{"compound": "Mg2Al2Se3Te2", "space_group": "P-3m1", "method": "rVV10", "volume [Å³/atom]": 27}
{"compound": "NbV3Pd8", "space_group": "C2/m", "method": "BEEF-vdW", "energy of formation [eV/atom]": -0.3}
{"compound": "In2STe2", "space_group": "Imm2", "method": "GGA-PBEsol", "theoretical band gap [eV]": 0.8}
{"compound": "TiGe2", "space_group": "I4/mmm", "system": "on the lattice of MoGe2", "method": "DFT-LDA", "lowest optical phonon at the zone centre (negative if imaginary) [cm⁻¹]": 157.8}
{"compound": "LaZrTaO6", "space_group": "P-31c", "system": "on the lattice of LaTiTaO6", "method": "GW (G₀W₀@r²SCAN)", "theoretical band gap [eV]": 6.2}
{"compound": "SrAg2PbCl6", "space_group": "R-3", "method": "HSE", "lattice constant a [Å]": 7.167, "lattice constant c [Å]": 20.29, "density [g/cm³]": 3.993, "mean distance to the nearest neighbour [Å]": 2.715, "shortest distance from Cl to its first shell of neighbours [Å]": 2.668, "longest distance from Cl to its first shell of neighbours [Å]": 3.028}
{"compound": "In2Ga2Al3As7", "space_group": "R3m", "method": "AM05", "theoretical smallest direct gap [eV]": 0.258}
{"compound": "Ag2HfBr2Cl4", "space_group": "C2/m", "method": "HSE06+BSE", "binding energy of the lowest direct exciton [eV]": 1.123, "energy of the lowest bright exciton [eV]": 2.722, "refractive index at 589 nm with excitons": 2.112}
{"compound": "GeSi2", "space_group": "I-4m2", "system": "-3% biaxial strain in the (001) plane", "method": "SCAN", "energy relative to the unstrained cell [meV/atom]": 21.74, "mean in-plane stress, positive in tension [GPa]": -5.748}
{"compound": "La5Si", "space_group": "Cmmm", "method": "r²SCAN", "density [g/cm³]": 6.315, "mean distance to the nearest neighbour [Å]": 3.411, "lattice constant a [Å]": 4.877, "lattice constant c [Å]": 4.850, "mean distance from the Si site to its 12 nearest neighbours [Å]": 3.444}
{"compound": "Rb2Ba2BiSb", "space_group": "P-4m2", "method": "PBE0", "theoretical band gap [eV]": 1.9}
{"compound": "NiGaGe", "space_group": "P4/nmm", "method": "DFT-LDA", "theoretical band gap [eV]": 0.0}